## Hf (P63/mmc), B bound to a monovacancy, 6 hafnium atoms adjacent to B, counting the energy to form the vacancy, referenced to rhombohedral α-boron
PBEsol on rescaled r2SCAN geometries results
remark: not checked against measurements; a site further from the vacancy may bind it more
solution energy without ZPE correction: 2.01 eV

## Si3Ti5 (P63/mcm), Ga_i center
PBEsol on r2SCAN geometries results
remark: not checked against measurements; it pushes an atom of Si off its site
Ga defect formation energy (reference: elemental bulk Ga): 0.38 eV

## Os (P63/mmc), Mg on Os's site
r2SCAN results
remark: not checked against measurements
Mg defect formation energy (reference: elemental bulk Mg): 1.09 eV

## PtAl2 (Fm-3m), Sc on Al's site
RPBE on r2SCAN geometries results
remark: not checked against measurements
Sc impurity formation energy, referenced to bulk Sc and bulk Al: -0.03 eV

## an extra In atom in amorphous HfO2, charge +2, Fermi level at mid-gap, mean over cells' lowest sites
DD-PBE0 on r2SCAN geometries results
remark: not checked against measurements; a learned potential made the glass; charge or spin leaves the guest in some cells; the glass settled further in some cells
dissolution energy with respect to a free In atom: -1.10 eV

## AlRh (Pm-3m), Y_Rh center, element-rich limits at μi = μi(pure element) or where a vacancy formation energy reaches zero, other compounds neglected
r2SCAN results
remark: not checked against measurements; may not be converged with the cell's size
Y impurity formation energy in the Rh-rich limit, referenced to bulk Y: 3.96 eV
Y impurity formation energy in the Al-rich limit, referenced to bulk Y: 2.18 eV

## Ni2Si (Pnma), Cr on Ni's site, the lowest of the inequivalent sites, rich limits set by the pure elements or spontaneous vacancies, ignoring other compounds
PBEsol on r2SCAN geometries results
remark: not checked against measurements
Cr impurity formation energy in the Ni-rich limit, referenced to bulk Cr: 1.13 eV
Cr impurity formation energy in the Si-rich limit, referenced to bulk Cr: 0.19 eV

## OsAl (Pm-3m), Mo on Al's site, rich limits set by the pure elements or spontaneous vacancies, ignoring other compounds
optB86b-vdW on r2SCAN geometries results
remark: not checked against measurements
Mo impurity formation energy in the Os-rich limit, referenced to bulk Mo: -0.24 eV
Mo impurity formation energy in the Al-rich limit, referenced to bulk Mo: 0.50 eV

## Si2Ta (P6222), Fe_Si center, element-rich limits at μi = μi(pure element) or where a vacancy formation energy reaches zero, other compounds neglected
PBEsol on r2SCAN geometries results
remark: not checked against measurements
Fe impurity formation energy in the Ta-rich limit, referenced to bulk Fe: 0.49 eV
Fe impurity formation energy in the Si-rich limit, referenced to bulk Fe: 1.36 eV

## Ag atom inserted into amorphous AlN, total charge +1, EF halfway between the band edges, sample mean over cells with the metal at each cell's lowest-energy site
r2SCAN+rVV10 on r2SCAN geometries results
remark: not checked against measurements; a learned potential made the glass; the glass settled further in some cells
formation energy in the Ag-rich limit (bulk Ag reference): 1.86 eV
dissolution energy with respect to a free Ag atom: -1.32 eV

## AlIr (Pm-3m), Y_Ir center
r2SCAN results
remark: not checked against measurements; the ideal crystal is unstable in this method; may not be converged with the cell's size
Y impurity formation energy, referenced to bulk Y and bulk Ir: 3.79 eV

## Pd (Fm-3m), Br bound to a monovacancy, Br adjacent to 12 Pd, relative to the vacancy-free host and Br2 gas
r2SCAN+rVV10 on rescaled r2SCAN geometries results
remark: not checked against measurements; run without spin, though r2SCAN would give the crystal moments
solution energy without ZPE correction: 1.00 eV
E_sol incl. r2SCAN ZPE: 1.00 eV

## AlMo3 (Pm-3n), Y_Mo center, element-rich limits at μi = μi(pure element) or where a vacancy formation energy reaches zero, other compounds neglected
PBEsol on r2SCAN geometries results
remark: not checked against measurements
Y impurity formation energy in the Mo-rich limit, referenced to bulk Y: 1.98 eV
Y impurity formation energy in the Al-rich limit, referenced to bulk Y: 1.66 eV

## Mo3Si (Pm-3n), Ru_Si center
RPBE on r2SCAN geometries results
remark: not checked against measurements
Ru impurity formation energy, referenced to bulk Ru and bulk Si: 1.67 eV

## Ir atom inserted into amorphous Sc2O3, total charge +1, EF halfway between the band edges, sample mean over cells with the metal at each cell's lowest-energy site
HSE06 on r2SCAN geometries results
remark: not checked against measurements; a learned potential made the glass
dissolution energy with respect to a free Ir atom: -3.93 eV

## an extra W atom in amorphous Zr2Al2O7, charge +3, Fermi level at mid-gap, mean over cells' lowest sites
DD-PBE0 on r2SCAN geometries results
remark: not checked against measurements; a learned potential made the glass
dissolution energy with respect to a free W atom: -6.07 eV

## AlCV2 (P63/mmc), Sn_Al center
r2SCAN results
remark: not checked against measurements
Sn impurity formation energy, referenced to bulk Sn and bulk Al: 0.60 eV

## Co atom inserted into amorphous GeSe, total charge -1, EF halfway between the band edges, sample mean over cells with the metal at each cell's lowest-energy site
r2SCAN+rVV10 on r2SCAN geometries results
remark: not checked against measurements; a learned potential made the glass; charge or spin leaves the guest in some cells
formation energy in the Co-rich limit (bulk Co reference): -0.06 eV
dissolution energy with respect to a free Co atom: -4.95 eV

## Si2Ti (Cmcm), Al_Si center, most stable of the symmetry-inequivalent sites
r2SCAN results
remark: not checked against measurements
Al impurity formation energy, referenced to bulk Al and bulk Si: -0.12 eV

## Nb4N3 (I4/mmm), interstitial H, most stable site, H next to 6 Nb, H taken from H2 gas
r2SCAN+rVV10 on rescaled r2SCAN geometries results
remark: not checked against measurements
solution energy without ZPE correction: -0.52 eV
E_sol incl. r2SCAN ZPE: -0.50 eV

## O2Ru (P42/mnm), Cl_i center, most stable configuration, Cl on the site of a displaced O atom, 3 Ru and 8 O neighboring Cl, host O left off lattice positions, Cl from HCl with H2 evolution
RPBE on rescaled r2SCAN geometries results
remark: not checked against measurements; run without spin, though r2SCAN would give the crystal moments
solution energy without ZPE correction: 6.21 eV
E_sol incl. r2SCAN ZPE: 6.22 eV

## W dissolved interstitially in a-Si:H with 10% H, total charge +1, EF halfway between the band edges, sample mean over cells with the metal at each cell's lowest-energy site
PBEsol on r2SCAN geometries results
remark: not checked against measurements; a learned potential made the glass; charge or spin leaves the guest in some cells
formation energy in the W-rich limit (bulk W reference): 0.13 eV
dissolution energy with respect to a free W atom: -9.01 eV

## CTi (Fm-3m), one F atom captured by the C monovacancy, F coordinated by 6 Ti, vacancy formation energy included, F referenced to F2 gas and removed C to elemental C
r2SCAN results
remark: not checked against measurements
solution energy without ZPE correction: -3.79 eV
zero-point-corrected energy of solution ΔE_sol: -3.77 eV

## Cd atom inserted into amorphous Si3N4, total charge +2, EF halfway between the band edges, sample mean over cells with the metal at each cell's lowest-energy site
r2SCAN results
remark: not checked against measurements; a learned potential made the glass; the guest binds to a flaw of the glass in some cells
formation energy in the Cd-rich limit (bulk Cd reference): 2.01 eV
dissolution energy with respect to a free Cd atom: 0.94 eV

## Pd2Si (P-62m), Mn on Si's site, the lowest of the inequivalent sites
optB86b-vdW on r2SCAN geometries results
remark: not checked against measurements
Mn impurity formation energy, referenced to bulk Mn and bulk Si: 1.63 eV

## Ge atom inserted into amorphous Ta2O5, total charge +4, EF halfway between the band edges, sample mean over cells with the metal at each cell's lowest-energy site
r2SCAN results
remark: not checked against measurements; a learned potential made the glass
formation energy in the Ge-rich limit (bulk Ge reference): -1.25 eV
dissolution energy with respect to a free Ge atom: -5.13 eV

## Ti atom inserted into amorphous HfO2, total charge +2, EF halfway between the band edges, sample mean over cells with the metal at each cell's lowest-energy site
r2SCAN results
remark: not checked against measurements; a learned potential made the glass; an electronic state is unsure; the glass settled further in some cells
formation energy in the Ti-rich limit (bulk Ti reference): -1.92 eV
dissolution energy with respect to a free Ti atom: -6.57 eV

## B2Zr (P6/mmm), K_Zr center, element-rich limits at μi = μi(pure element) or where a vacancy formation energy reaches zero, other compounds neglected
PBEsol on r2SCAN geometries results
remark: not checked against measurements; may not be converged with the cell's size
K impurity formation energy in the Zr-rich limit, referenced to bulk K: 7.38 eV
K impurity formation energy in the B-rich limit, referenced to bulk K: 4.14 eV

## IrSi (Pnma), Cu_Ir center
RPBE on r2SCAN geometries results
remark: not checked against measurements
Cu impurity formation energy, referenced to bulk Cu and bulk Ir: 0.70 eV

## amorphous Y2Si2O7, one triplet O2 molecule, at one cell's lowest site, centred 2.44 Å from the nearest atom of the undisturbed glass, closest contact O to Y 2.51 Å
r2SCAN on r2SCAN+rVV10 geometries results
remark: not checked against measurements; a learned potential made the glass; the search can miss sites where the gas takes an electron or reacts
energy of solution from the gas phase (negative if energetically favourable): 0.51 eV

## Ti2CN (I41/amd), O trapped at a vacancy of N, O next to 6 Ti, including the vacancy's formation, O taken from H2O with release of H2, removed N referred to the pure element
r2SCAN+rVV10 on rescaled r2SCAN geometries results
remark: not checked against measurements
solution energy without ZPE correction: 0.55 eV
E_sol incl. r2SCAN ZPE: 0.32 eV

## VN (P-6m2), Zr on V's site
r2SCAN results
remark: not checked against measurements
Zr impurity formation energy, referenced to bulk Zr and bulk V: 1.33 eV